{"formula": "NbLaBa₂O₆", "sg": "C2/m", "case": "-3.6% biaxial strain parallel to (001), zero out-of-plane strain", "xc": "r2SCAN meta-GGA", "CBM effective mass [m₀]": 0.79}
{"formula": "ordered Cd₀.₇₅Zn₀.₂₅Se₀.₅Te₀.₅", "sg": "Cm", "case": "uniaxial strain ∥ [001]: -2%", "xc": "DFT-LDA", "CBM effective mass [m₀]": 0.05}
{"formula": "AlIn₂Cu₃O₆", "sg": "C2/m", "case": "uniaxial strain ∥ [100]: +2%", "xc": "DFT (PBEsol)", "CBM effective mass [m₀]": 0.49}
{"formula": "MgBe₃O₄", "sg": "Pm", "xc": "DFT-LDA", "CBM effective mass [m₀]": 0.52}
{"formula": "ordered NaBr₀.₇₅Cl₀.₂₅", "sg": "Pm3̄m", "case": "biaxially strained by +2% in the (001) plane", "xc": "LDA (VWN)", "CBM effective mass [m₀]": 0.32}
{"formula": "BP", "sg": "P6̄m2", "case": "biaxially strained by +2% in the (0001) plane", "xc": "DFT-LDA", "CBM effective mass [m₀]": 0.31, "measured": "unstrained BP (zincblende, F-43m): electron mass = 0.67 m_e (300 K)"}
{"formula": "MgCdZn2Te4", "sg": "P-4m2", "xc": "PBE+D3(BJ)", "CBM effective mass [m₀]": 0.10}
{"formula": "YLuSi2O7", "sg": "C2/m", "case": "-1.5% biaxial strain in the (100) plane", "xc": "r2SCAN+rVV10", "CBM effective mass [m₀]": 0.50}
{"formula": "ordered GaP₀.₅As₀.₅", "sg": "Pmn2₁", "case": "biaxially strained by +1% in the (001) plane", "xc": "PBEsol+D3", "CBM effective mass [m₀]": 0.07}
{"formula": "ordered Hf₀.₇₅Zr₀.₂₅O₂", "sg": "P4̄m2", "case": "+1.6% biaxial strain parallel to (100), zero out-of-plane strain", "xc": "BLYP", "CBM effective mass [m₀]": 1.04}
{"formula": "H₂CdSiO₄", "sg": "Pm", "xc": "mBJ", "CBM effective mass [m₀]": 0.41}
{"formula": "ordered Sn₀.₅Si₀.₅O₂", "sg": "F4̄3m", "xc": "r2SCAN meta-GGA", "CBM effective mass [m₀]": 0.49}